First-principles data

We ran r²SCAN+rVV10 on Al2SnS4 (Pccn, no. 56) and found that its net magnetization is 0.00 μB per atom. We ran r2SCAN on Rh3SnBi (Pnma, no. 62) and found that its net magnetization is 0.00 μB per atom. When Mn2GaAl3B2 (Pmmn) is calculated with r2SCAN, the net magnetization is 0.00 μB per atom. We ran r²SCAN+rVV10 on chromium diselenide (Fd-3m, no. 227) and found that its net magnetization is 0.78 μB per atom. When Sc2(CN2)3 (R-3c) is calculated with HSE06, the net magnetization is 0.00 μB per atom. When Nb2PSe2 (P63/mmc) is calculated with PBEsol, the net magnetization is 0.00 μB per atom. When Ag24(CO4)(AsO4)6(SO4) (R3, no. 146) is calculated with HSE06, the net magnetization is 0.00 μB per atom. When CrNb5O6 (P4/mmm, no. 123) is calculated with r2SCAN, the net magnetization is 0.00 μB per atom. We ran r²SCAN+U on Y3NiAlO7 (P63, no. 173) (remark: the magnetic order is undecided) and found that its net magnetization is 0.17 μB per atom. We ran r2SCAN on Ni3Pb2Si (P63/mmc, no. 194) and found that its net magnetization is 0.00 μB per atom. We ran HSEsol on Cu16Cd8ThSi7Te32 (P-42m, no. 111) and found that its net magnetization is 0.00 μB per atom. We ran r2SCAN on ZrPtAu2 (Pmmn, no. 59) and found that its net magnetization is 0.00 μB per atom. When Hg3IrBr9 (P-3) is calculated with r²SCAN+rVV10, the net magnetization is 0.00 μB per atom. When TlAgMgCdSe4 (Pc, no. 7) is calculated with r2SCAN, the net magnetization is 0.00 μB per atom. When CuPt-ordered InGaP2 (R3m) is calculated with r²SCANh, the net magnetization is 0.00 μB per atom. We ran r²SCAN+rVV10 on Li2MgSnSe4 (Pmn21, no. 31) and found that its net magnetization is 0.00 μB per atom. When ZrBe2 (P6/mmm) is calculated with r2SCAN, the net magnetization is 0.00 μB per atom. We ran r²SCAN+rVV10 on Ca3C16Br2 (R-3m, no. 166) and found that its net magnetization is 0.00 μB per atom. When chromium oxide trifluoride (P41, no. 76) is calculated with r²SCAN+U+rVV10, the net magnetization is 0.20 μB per atom. We ran r²SCAN+U on B-vanadium pentoxide and found that its net magnetization is 0.00 μB per atom. We ran r²SCAN0 on MgBeAl2Si2N6 (P1) and found that its net magnetization is 0.00 μB per atom. We ran r2SCAN on KLaNb4O12 (Pmn21, no. 31) and found that its net magnetization is 0.00 μB per atom. We ran r²SCAN+U on Fe3CrO6 (I-4m2, no. 119) and found that its net magnetization is 0.00 μB per atom. When Ta3Au (P4/nmm, no. 129) is calculated with r2SCAN, the net magnetization is 0.00 μB per atom.